Crystal, Space group, System, Functional, Result
Sc2CrAuC, Cmmm, spins 120° spiral, r²SCAN, electronic DOS in a window of about ±0.4 eV centered on the Fermi energy 0.459 states/eV per atom; largest on-site spin moment 2.238 μ_B
ZrB12, Fm-3m, "+2.4% biaxial strain in the (111) plane, other dimensions held", r²SCAN, "electronic DOS in a window of about ±0.4 eV centered on the Fermi energy 0.100 states/eV per atom; E(ε) − E(0) 17.47 meV per atom; average in-plane normal stress (+ tensile, − compressive) 14.27 GPa"
In5SbS4Te5, P3m1, -, LDA, electronic DOS in a window of about ±0.4 eV centered on the Fermi energy 0.253 states/eV per atom
CaMg2Hf9N3, P-3m1, -, LDA, electronic DOS in a window of about ±0.4 eV centered on the Fermi energy 0.617 states/eV per atom